Calculated properties

crystal; case; theory; result
gaseous Al2Cl6⁻; doublet, rearranged, anion of: aluminium trichloride dimer; ωB97X-D3(BJ); "Hirshfeld partial charge on each aluminum atom 0.30 e; Hirshfeld partial charge on each chlorine atom -0.27 e; Hirshfeld spin population ρ_spin of each Al 0.32; Hirshfeld spin population ρ_spin of each Cl 0.06"
gaseous [(AlI3)2]⁻; doublet, rearranged, anion of: aluminium triiodide dimer; ωB97X-D3(BJ); "Hirshfeld partial charge on each aluminum atom 0.14 e; Hirshfeld partial charge on each iodine atom -0.21 e; Hirshfeld spin population ρ_spin of each Al 0.28; Hirshfeld spin population ρ_spin of each I 0.07"